PdSeS (No. 29); PET-OMAD-S (machine-learned potential) (remark: without LO-TO splitting); highest zone-center phonon: 369 cm-1
Cd2Zn3S4Se (R3m); PBE (remark: without LO-TO splitting); highest zone-center phonon: 318 cm-1
BaLi4N2 (No. 141); PET-OMat-S (machine-learned potential) (remark: without LO-TO splitting); highest zone-center phonon: 641 cm-1
Cu4AgCo2 (No. 12); PET-OMat-S (machine-learned potential) (remark: without LO-TO splitting); highest zone-center phonon: 250 cm-1
AlGa3InP5 (No. 160); PET-OMat-S (machine-learned potential) (remark: without LO-TO splitting); highest zone-center phonon: 438 cm-1
In2CuAu3 (No. 99); PBEsol (remark: without LO-TO splitting); highest zone-center phonon: 172 cm-1
Ga2Al2SiO8 (C2/m); MACE-MPA-0 (machine-learned potential) (remark: without LO-TO splitting); highest zone-center phonon: 829 cm-1
Al5Co (No. 10); PBEsol (remark: without LO-TO splitting); highest zone-center phonon: 413 cm-1